Computed values

According to the study of a defect (r2SCAN, against HSE06's band edges), the Cd vacancy (VCd) in tetragonal CdP₂ has a formation energy of the defect with the Fermi level at mid-gap, under growth conditions that favour it of 1.74 eV. At the the study of a defect (r2SCAN, against HSE06's band edges) level, the Fe interstitial (Feᵢ) in gamma-Y₂Si₂O₇ shows a formation energy of the defect with the Fermi level at mid-gap, under growth conditions that favour it of 2.69 eV and an interstitial E_f at EF = Eg/2 (elemental chemical potential) of 2.69 eV. At the the study of a defect (r2SCAN, against HSE06's band edges) level, substitutional Cd on the Ga site (CdGa) in Al1 Ga1 Sb2 in R3m shows a formation energy of the defect with the Fermi level at mid-gap, under growth conditions that favour it of 0.24 eV and a mid-gap defect formation energy minimised over sites and allowed chemical potentials of 0.24 eV. According to the study of a defect (r2SCAN, against HSE06's band edges), the Cl interstitial (Clᵢ) in scheelite-type DyNbO₄ has a formation energy of the defect with the Fermi level at mid-gap, under growth conditions that favour it of 4.69 eV and an interstitial E_f at EF = Eg/2 (elemental chemical potential) of 3.49 eV. At the the study of a defect (r2SCAN, against HSE06's band edges) level, the Si interstitial (Siᵢ) in cubic ZrW₂O₈ in P2₁3 shows a formation energy of the defect with the Fermi level at mid-gap, under growth conditions that favour it of 0.87 eV and an interstitial E_f at EF = Eg/2 (elemental chemical potential) of -3.86 eV. According to the study of a defect (r2SCAN, against HSE06's band edges), substitutional Rh on the Sn site (RhSn) in ilmenite-type MgSnO₃ in R3̄ has a formation energy of the defect with the Fermi level at mid-gap, under growth conditions that favour it of 0.68 eV. According to the study of a defect (r2SCAN, against HSE06's band edges, with one trapped carrier's self-interaction removed), substitutional Zr on the Ta site (ZrTa) in wolframite-type ScTaO₄ has a formation energy of the defect with the Fermi level at mid-gap, under growth conditions that favour it of 0.05 eV and a mid-gap defect formation energy minimised over sites and allowed chemical potentials of 0.05 eV. According to the study of a defect (r2SCAN, against HSE06's band edges), the Li interstitial (Liᵢ) in Ag2 Ge1 Mg1 O4 in I4̄ has a formation energy of the defect with the Fermi level at mid-gap, under growth conditions that favour it of 0.92 eV and an interstitial E_f at EF = Eg/2 (elemental chemical potential) of -2.53 eV. According to the study of a defect (r2SCAN, against HSE06's band edges), interstitial N in Zr3O3N2 in Cmcm has a formation energy of the defect with the Fermi level at mid-gap, under growth conditions that favour it of 3.30 eV and an interstitial E_f at EF = Eg/2 (elemental chemical potential) of 2.27 eV. At the the study of a defect (r2SCAN, against HSE06's band edges) level, Na on Cd's site in Cu2CdGeTeS3 in Cm shows a formation energy of the defect with the Fermi level at mid-gap, under growth conditions that favour it of 0.41 eV and a mid-gap defect formation energy minimised over sites and allowed chemical potentials of 0.41 eV. According to the study of a defect (r2SCAN, against HSE06's band edges), substitutional Ag on the Ca site (AgCa) in antiperovskite Ca₃SnO in Pm3̄m has a formation energy of the defect with the Fermi level at mid-gap, under growth conditions that favour it of 1.19 eV. At the the study of a defect (r2SCAN+rVV10, against HSE06's band edges) level, the Fe interstitial (Feᵢ) in Bi1 Sb1 Te3 in R3m shows a formation energy of the defect with the Fermi level at mid-gap, under growth conditions that favour it of 1.31 eV and an interstitial E_f at EF = Eg/2 (elemental chemical potential) of 1.31 eV.